According to r²SCAN on r²SCAN+rVV10 geometries, a C atom (in CHFeO2; bonded to H and 2 O) of the adsorbed product of the step O-Fe(C5H5)* + HCOOH → O-Fe(O2CH)* + CpH (earlier: FeCp2 binds at O-H and loses Cp as CpH) on α-cristobalite SiO$_{2}$(101) with 4.9 Q³ silanols/nm² (coverage 0.61 per nm²) (remark: the product may have lower forms) has a ground-state partial charge on C from Bader analysis of 1.67 e and a C atomic spin moment (ground state) of 0.01 μB.

According to r²SCAN, one carbon atom introduced into the amorphous Ru$_{70}$Ta$_{30}$ structure (in one cell, at the highest saddle of the easiest endless path, with nearby atoms Ru 1.98, Ru 1.98, Ru 2.04, Ru 2.09, Ta 2.21, Ta 2.55 Å away) (remark: a learned potential made the glass) has a C Bader charge of -1.01 e, an estimated carbon partial volume v_C of 5.9 Å3 and a Δr$_{max}$ over all host atoms (found for Ta) of 0.36 Å.

At the r²SCAN on r²SCAN+rVV10 geometries level, a C atom (bonded to H and 2 C; C-C 1.36 to 1.45 Å; 3.1 Å above the adsorbate-free surface's top heavy atom) of adsorbed MgCp2 (with a ligand detached from its metal) on beta-Si$_{3}$N$_{4}$ (0001) (clean surface) (coverage 0.67 per nm²) (remark: the surface is metastable, as it has a lower form; partly dissociated, with a bond stretched by over 18%; at best metastable, as a reacted form is lower; less sure, as electrons probably drifted into a level that the hole pulls down) shows a final-state Bader charge of C, including the core-hole charge of -1.27 e and a ΔN$_{Bader}$ of the adsorbate (core-hole state minus ground state, overestimates charge transfer) of 0.27.

According to r²SCAN on r²SCAN+rVV10 geometries, a C atom (in C2H6N; bonded to 3 H and N; one of 2 alike) of reacted HfCp(NMe2)3 (split into C9H17FHfN2 (with F from the slab, with no bond to the surface) and C2H6N (on Si)) on F-covered Si(100)-p(2×1) with all dimers doubly occupied (one F per dimer Si) (coverage 0.85 per nm²) (remark: other products may be lower) has a ground-state partial charge on C from Bader analysis of 0.41 e, a final-state Bader charge of C, including the core-hole charge of -0.77 e, a ΔN$_{Bader}$ of the adsorbate (core-hole state minus ground state, overestimates charge transfer) of 0.16 and a peak-to-peak variation of the initial-state carbon 1s shift among like atoms of 0.05 eV.

According to r²SCAN, an interstitial C atom in rhodium monosilicide (space group Pnma) (most stable site, C next to 3 Si and 2 Rh, host Si displaced off the lattice sites) has a Bader charge on C of -2.01 e and a V$_{Bader}$(C) of 11.3 Å3.

According to r²SCAN on r²SCAN+rVV10 geometries, a C atom (in C2H6N; bonded to 3 H and N; one of 2 alike) of reacted Ta(NMe2)5 (split into C8H24N4Ta (on Ge) and C2H6N (on Ge)) on bare Ge(100) in the p(2×2) buckled-dimer reconstruction (coverage 0.78 per nm²) (remark: other products may be lower) has a ground-state partial charge on C from Bader analysis of 0.36 e, a final-state Bader charge of C, including the core-hole charge of -0.77 e and a ΔN$_{Bader}$ of the adsorbate (core-hole state minus ground state, overestimates charge transfer) of 0.17.

According to r²SCAN on r²SCAN+rVV10 geometries, a C atom (in a molecule with no bond to the surface; bonded to 3 H and Al; one of 3 alike) of intact adsorbed Al2Me6 on hydroxylated α-Al$_{2}$O$_{3}$(0001) surface with 15.3 bridging OH groups per nm² (coverage 0.73 per nm²) (remark: partly dissociated, with a bond stretched by over 18%) has a ground-state partial charge on C from Bader analysis of -0.68 e, a final-state Bader charge of C, including the core-hole charge of -1.34 e, a ΔN$_{Bader}$ of the adsorbate (core-hole state minus ground state, overestimates charge transfer) of 0.07 and a peak-to-peak variation of the initial-state carbon 1s shift among like atoms of 0.39 eV.

According to r²SCAN, C migration by the interstitial mechanism in Re (space group P63/mmc) (at the highest saddle for diffusion within the (001) plane, C next to 4 Re) has a Bader charge on C of -1.14 e and a V$_{Bader}$(C) of 8.0 Å3.